Calculated properties

monoclinic Ca2Cu3Ga (space group Cm) / DFT (r2SCAN) / formation energy: -0.22 eV per atom
cubic HoAg2Tl (space group Fm-3m) / DFT-PBEsol / formation energy: -0.28 eV per atom
cubic Ta3Ga (space group Pm-3n) / DFT (r2SCAN) / formation energy: -0.13 eV per atom
Mg2PdIn2 (space group I4mm) / r2SCAN+rVV10 / formation energy: -0.33 eV per atom
tetragonal BaCu2SeS (space group P4/nmm) / DFT (r2SCAN) / formation energy: -1.06 eV per atom
NaCaSbF6 (space group P3) / DFT (r2SCAN) / formation energy: -3.17 eV per atom
orthorhombic ZnAl2SiP4 (space group Pmc21) / r2SCAN+rVV10 / formation energy: -0.55 eV per atom
tetragonal LiMg2Pt2Ge2 (space group P-4m2) / DFT-PBEsol / formation energy: -0.61 eV per atom
scheelite-type ScVO4 (space group I41/a) / DFT (r2SCAN) / formation energy: -3.11 eV per atom
orthorhombic YOBr3 (space group Cmc21) / r2SCAN+rVV10 / formation energy: -1.92 eV per atom
cubic LiOsGa2 (space group Fm-3m) / DFT (r2SCAN) / formation energy: -0.20 eV per atom
orthorhombic SnSe (space group Cmc21) / r2SCAN+rVV10 / formation energy: -0.47 eV per atom; vs observed: SnSe (Pnma): formation enthalpy = -88.7 kJ/mol, or -0.46 eV/atom (298.15 K)
orthorhombic LaAu (space group Cmcm) / r2SCAN+rVV10 / formation energy: -0.87 eV per atom
tetragonal Cs2HgS2 (space group I4/mmm) / r2SCAN+rVV10 / formation energy: -1.02 eV per atom
antiperovskite Sr3PbO (space group Pm-3m) / r2SCAN+rVV10 / formation energy: -1.70 eV per atom
tetragonal TiNb2Ge (space group P42/mmc) / DFT (r2SCAN) / formation energy: -0.35 eV per atom